Simulation summary

Compound; Space group; System; Functional; Result; lab value
ordered Sn0.5Ge0.5O2; Cmmm; applied [001]–[010] shear of +1.8%; rigid-ion Morse (force field); lowest optical phonon at the zone centre (negative if imaginary) 164.2 cm⁻¹; -
Sc3GaAlN5; Cm; -; PBEsol; "lowest optical phonon at the zone centre (negative if imaginary) 100.1 cm⁻¹; mean electronic relative permittivity 9.222; long-wavelength refractive index (mean over directions) 3.037"; -
ordered MoSe1.25Te0.75; P3m1; -; PET-OMat-S+D3(BJ) (machine-learned potential); lowest optical phonon at the zone centre (negative if imaginary) 17.99 cm⁻¹; -
indium monosulfide; -; ultrathin sheet; PBEsol; lowest optical phonon at the zone centre (negative if imaginary) 44.37 cm⁻¹; -
Rb2PbO3; Cmcm; -; PBE; lowest optical phonon at the zone centre (negative if imaginary) -76.74 cm⁻¹; -
quartz (silica); P3_221; -; PET-OMAD-S+D3(BJ) (machine-learned potential); lowest optical phonon at the zone centre (negative if imaginary) 126.5 cm⁻¹; -
PdPtSe2S2; -; ultrathin sheet; optB88-vdW; lowest optical phonon at the zone centre (negative if imaginary) 88.08 cm⁻¹; -
Al2Cu; I4/mmm; -; EAM (force field); lowest optical phonon at the zone centre (negative if imaginary) 226.8 cm⁻¹; -
Sc2AlN3; I4/mmm; biaxially strained by +2.4% in the (110) plane, cell otherwise fixed; PBE; lowest optical phonon at the zone centre (negative if imaginary) -153.3 cm⁻¹; -
cubic perovskite PTO; -; pressure: 12 GPa; PBEsol; lowest optical phonon at the zone centre (negative if imaginary) -103.4 cm⁻¹; -
SnSiO4; Cmmm; +2.4% biaxial strain in the (010) plane; RPBE; lowest optical phonon at the zone centre (negative if imaginary) 145.8 cm⁻¹; -
Cs2Au2Br3Cl3; Fmm2; -; PET-OMAD-S (machine-learned potential); lowest optical phonon at the zone centre (negative if imaginary) 21.22 cm⁻¹; -
VFe2Al; Fm-3m; -4.5% uniaxial strain along [001], other dimensions held; PBEsol; lowest optical phonon at the zone centre (negative if imaginary) 252.2 cm⁻¹; -
IGZO; R3m; -; PBEsol; lowest optical phonon at the zone centre (negative if imaginary) 87.02 cm⁻¹; -
tetragonal platinum(II) sulfide; -; applied [110]–[001] shear of +3.6%; PBEsol; lowest optical phonon at the zone centre (negative if imaginary) 106.9 cm⁻¹; -
hexagonal close-packed tin; -; pressure: 3 GPa; BLYP; lowest optical phonon at the zone centre (negative if imaginary) 25.34 cm⁻¹; -
gallium selenide; -; ultrathin sheet, under an in-plane biaxial strain of -1.2%; AM05; lowest optical phonon at the zone centre (negative if imaginary) 52.02 cm⁻¹; -
AlCu; P4/mmm; (001) biaxial strain, ε = +2.25%; MACE-MPA-0 (machine-learned potential); lowest optical phonon at the zone centre (negative if imaginary) 199.0 cm⁻¹; -
Mn2Fe4CdGe; R-3m; -; MACE-MPA-0 (machine-learned potential); lowest optical phonon at the zone centre (negative if imaginary) 88.63 cm⁻¹; -
PdNi2; P-3m1; -; PET-OMat-S (machine-learned potential); lowest optical phonon at the zone centre (negative if imaginary) 96.17 cm⁻¹; -
Ag2CuSn; P3m1; -; LDA; lowest optical phonon at the zone centre (negative if imaginary) 51.03 cm⁻¹; -
VZn2Al; P4/mmm; (100) biaxial strain, ε = -3%; PBE; lowest optical phonon at the zone centre (negative if imaginary) 172.0 cm⁻¹; -
GaScO3; R32; -; PBEsol; "lowest optical phonon at the zone centre (negative if imaginary) 170.8 cm⁻¹; mean electronic relative permittivity 4.646; long-wavelength refractive index (mean over directions) 2.155; birefringence (extraordinary less ordinary index) -0.075"; -
ordered Sn0.125Si0.375Ge0.5; P-43m; -; MACE-MPA-0 (machine-learned potential); lowest optical phonon at the zone centre (negative if imaginary) 79.55 cm⁻¹; -
LuSc2N3; Immm; under uniaxial strain of +2.4% in the [001] direction, other dimensions fixed; r2SCAN; lowest optical phonon at the zone centre (negative if imaginary) 161.7 cm⁻¹; -
Au2AlSn; P-6m2; -2.25% uniaxial strain along [0001], other dimensions held; revPBE; lowest optical phonon at the zone centre (negative if imaginary) 47.09 cm⁻¹; -
indium nitride; -; (0001) biaxial strain, ε = +2%; GFN1-xTB (tight binding); lowest optical phonon at the zone centre (negative if imaginary) 67.37 cm⁻¹; -
NbZrC2; P4/nmm; -; SevenNet-l3i5 (machine-learned potential); lowest optical phonon at the zone centre (negative if imaginary) 109.1 cm⁻¹; -
SnGe3S2Se2; Imm2; -; MACE-MPA-0 (machine-learned potential); lowest optical phonon at the zone centre (negative if imaginary) -115.6 cm⁻¹; -
NaCl-type barium sulfide; -; under uniaxial strain of +2% in the [001] direction, other dimensions fixed; PBE; "lowest optical phonon at the zone centre (negative if imaginary) 111.8 cm⁻¹; mean electronic relative permittivity 4.762"; unstrained BaS (rock-salt, Fm-3m): electronic permittivity 4.64
magnesium germanium nitride; P3m1; -; PET-MAD-S 1.6 (machine-learned potential); lowest optical phonon at the zone centre (negative if imaginary) 171.9 cm⁻¹; -
lutetium oxyiodide; P4/nmm; biaxially strained by +2% in the (001) plane, cell otherwise fixed; PBE+D3(BJ); "lowest optical phonon at the zone centre (negative if imaginary) 44.01 cm⁻¹; mean electronic relative permittivity 4.963; long-wavelength refractive index (mean over directions) 2.228; birefringence (extraordinary less ordinary index) -0.232"; -